First-principles data

| crystal | space group | functional | result |
|---|---|---|---|
| Sn3SiS4Se4 | P1, No. 1 | PBEsol | ρ_calc 4.122 g/cm^3; average nearest-neighbor distance 2.343 Å; a 6.340 Å; unit cell dimension b 6.425 Å; lattice parameter c 8.296 Å; average distance from Si to its 4 nearest neighbors 2.173 Å |
| In9Ga3Se6TeS5 | P31m, No. 157 | PBE+D3(BJ) | ρ_calc 5.017 g/cm^3; average nearest-neighbor distance 2.567 Å; a 6.784 Å; lattice parameter c 16.65 Å; average distance from S to its 3 nearest neighbors 2.536 Å; average distance from Te to its 3 nearest neighbors 2.810 Å |
| Y4SeSTe4 | Imm2, No. 44 | LDA | ρ_calc 4.949 g/cm^3; average nearest-neighbor distance 2.852 Å; a 4.440 Å; unit cell dimension b 19.18 Å; lattice parameter c 7.698 Å; average distance from Se to its 3 nearest neighbors 2.612 Å |
| AgAu3As4O12 | C2, No. 5 | PBE | ρ_calc 4.612 g/cm^3; average nearest-neighbor distance 1.773 Å; a 12.81 Å; unit cell dimension b 13.84 Å; lattice parameter c 4.876 Å; interaxial angle β in the conventional cell 97.54 deg |